compound & symmetry & system & method & remark & result \\
\hline
InAlN2 & R3m & at 6 GPa & GGA-PBEsol & doubtful & static permittivity 10.6 \\
WTiC2 & P3m1 & - & GGA-PBE & - & density of states within about 0.4 eV of the Fermi level 0.523 states/eV per atom \\
NbWC & P3m1 & -1% uniaxial strain along [11-20] & PET-OMAD-S (machine-learned potential) & - & energy relative to the unstrained cell 1.297 meV/atom; uniaxial stress, positive in tension -3.144 GPa \\
tetragonal CoNi$_2$AgAl$_4$ & P4/mmm, no. 123 & - & PET-OMat-S (machine-learned potential) & - & elastic constant C44 96.76 GPa \\